{"formula": "MoN", "sg": "P3m1", "case": "Pb substituting for Mo, 1 in 18", "xc": "PET-OMat-S (machine-learned potential)", "substitution energy [eV]": 4.91}
{"formula": "Al2BAs3(0 1 0) slab", "sg": "Imm2", "case": "5.7 Å thin film", "xc": "WC", "ionization energy [eV]": 4.55}
{"formula": "La3Ir3Ga2(0 1 0) slab", "sg": "Cmcm", "case": "11.8 Å thin film", "xc": "HSE06", "calculated band gap [eV]": 0.00}
{"formula": "Mn5ZnGa4", "sg": "P4/mmm", "xc": "r²SCAN", "volume [Å³/atom]": 13.5}
{"formula": "HoAu2(0 0 1) slab", "sg": "I4/mmm", "case": "4.5 Å thin film", "xc": "WC", "remark": "doubtful", "density of states within about 0.2 eV of the Fermi level [states/eV per atom]": 6.469}
{"formula": "SnGe4S2Se3", "sg": "R3m", "xc": "PBEsol", "elastic constant C44 [GPa]": 42.06, "Poisson's ratio (Hill average)": 0.232, "longitudinal speed of sound in a polycrystal [km/s]": 4.116, "transverse speed of sound in a polycrystal [km/s]": 2.433, "elastic Debye temperature [K]": 287.5}
{"formula": "BaZrWN4", "sg": "P2_1/m", "case": "neutral N vacancy (V_N) (site 2 of 3), periodic cell with 28 atoms", "xc": "MS-PBEl", "net spin moment of the cell [μB]": 1, "largest spin moment on one atom [μB]": 0.200}
{"formula": "Tl2CdGeSe4", "sg": "I-42m", "case": "neutral Ge-on-Se antisite, 32-atom cell, from the pure elements", "xc": "PET-OMAD-S (machine-learned potential)", "formation energy [eV]": 2.32}
{"formula": "ordered Hf1.5Zr0.5TaWSi2", "sg": "Pm", "xc": "TM", "remark": "doubtful: it includes the strain energy of another functional's geometry", "formation energy [eV/atom]": -0.81}
{"formula": "Zr6Al2P", "sg": "P-62m", "case": "neutral Zr self-interstitial (Zr_i), periodic cell with 27 atoms", "xc": "HSE06", "density of states within about 0.4 eV of the Fermi level [states/eV per atom]": 0.564}
{"formula": "Pd3NiSe4", "sg": "P4_2/m", "xc": "PBEsol+DMFT", "largest lasting moment of a d shell in the paramagnet [μB]": 0.318, "largest instantaneous moment of a d shell [μB]": 1.020}
{"formula": "Ge2BiGaTe5", "sg": "R3m", "case": "neutral Bi self-interstitial (Bi_i), periodic cell with 36 atoms", "xc": "rVV10", "density of states within about 0.4 eV of the Fermi level [states/eV per atom]": 0.372}
{"formula": "VCo2Ga", "sg": "Fm-3m", "case": "substitutional Ni on the Co site (Ni_Co), 1/16 substitution", "xc": "PBEsol", "density of states within about 0.4 eV of the Fermi level [states/eV per atom]": 0.780, "spin polarisation near the Fermi level [%]": 30.43, "net spin moment of the cell [μB]": 15.87, "largest spin moment on one atom [μB]": 0.961}
{"formula": "MgScPd4Sn2(11-20) slab", "sg": "R-3m", "case": "9.1 Å thin film", "xc": "r2SCAN+SOC", "remark": "doubtful: it includes the strain energy of another functional's geometry", "surface energy [J/m2]": 1.07}
{"formula": "Sc4RhPd3(1 1 0) slab", "sg": "P4/mmm", "case": "4.5 Å thin film", "xc": "PBEsol", "calculated band gap [eV]": 0.00}
{"formula": "La2Au4ZnGa3", "sg": "P-4m2", "xc": "r²SCAN", "density of states within about 0.4 eV of the Fermi level [states/eV per atom]": 0.543}
{"formula": "MoW5Fe2S8", "sg": "P1", "xc": "r²SCAN", "largest spin moment on one atom [μB]": 3.340, "energy of mixing from Mo3FeS4 and W3FeS4 in the P-1 structure [meV/atom]": -3.722}
{"formula": "ThTlTe2Br", "sg": "P2_1/m", "xc": "r2SCAN+SOC", "hole mass (harmonic mean over directions) [m_e]": 0.690}
{"formula": "AgTlI2", "sg": "I4/mcm", "case": "(100) surface, 8.2 Å film", "xc": "HSE06", "calculated band gap [eV]": 2.53}
{"formula": "Ir7Al", "sg": "Fm-3m", "case": "Hg substituting for Al, 1 in 4", "xc": "mBEEF", "remark": "doubtful: it includes the strain energy of another functional's geometry", "substitution energy [eV]": 4.54}
{"formula": "Ba2Y2O5(0 1 0) slab", "sg": "C2/m", "case": "4.3 Å thin film", "xc": "HSE06", "ionization energy [eV]": 4.41}
{"formula": "PbSn2Te3(0 1 0) slab", "sg": "Immm", "case": "12.7 Å thin film", "xc": "HSE06", "surface energy [J/m2]": 0.13}
{"formula": "Co2NiAgAl4", "sg": "C2/m", "case": "substitutional Fe on the Co site (Fe_Co), 1/8 substitution", "xc": "PBEsol", "substitution energy [eV]": 0.32}
{"formula": "shandite-type Pd3Tl2S2", "xc": "optB88-vdW", "density of states within about 0.4 eV of the Fermi level [states/eV per atom]": 0.542}
{"formula": "beta-GaSe", "sg": "P6_3/mmc", "case": "substitutional Ta on the Se site (Ta_Se), 1/16 substitution", "xc": "rMS-RPBEl", "net spin moment of the cell [μB]": 1, "largest spin moment on one atom [μB]": 0.610}
{"formula": "LiBS2", "sg": "I-42d", "xc": "WC", "calculated band gap [eV]": 2.32}
{"formula": "MgAuZn2", "sg": "I4/mmm", "xc": "PBEsol", "formation energy [eV/atom]": -0.26}
{"formula": "SrCuTeO6", "sg": "P312", "case": "neutral interstitial Li (Li_i), periodic cell with 27 atoms", "xc": "PBEsol", "density of states within about 0.4 eV of the Fermi level [states/eV per atom]": 0.303, "spin polarisation near the Fermi level [%]": 48.05, "net spin moment of the cell [μB]": 4, "largest spin moment on one atom [μB]": 0.574}
{"formula": "ordered Hf0.625Zr0.375C", "sg": "P3m1", "xc": "PBEsol", "density of states within about 0.4 eV of the Fermi level [states/eV per atom]": 0.163}
{"formula": "A15 Cr3Rh", "sg": "Pm-3n", "case": "Ni substituting for Cr, 1 in 24", "xc": "PBEsol", "density of states within about 0.4 eV of the Fermi level [states/eV per atom]": 1.333}
{"formula": "Ag4Zn2Sn2S2Te5I", "sg": "P1", "case": "far configuration", "xc": "r²SCAN", "remark": "doubtful", "interaction energy of the pair (negative for attraction) [eV]": -0.130}
{"formula": "GaAl2As2Sb", "sg": "Imm2", "xc": "r²SCAN", "lattice constant a [Å]": 4.125, "lattice constant b [Å]": 12.38, "lattice constant c [Å]": 5.830}